Formula  System  Method  Remark  ⁶⁷Zn NQCC (C_Q) [MHz]
melt-quenched amorphous InGaZnO4 (quench rate 3 K/ps)  Zn atom (bonded to 5 O at 1.96 to 2.40 Å), no defects, quench #2  HSE06 on r2SCAN geometries  such values missed their lab check; a learned potential made the glass  -28.0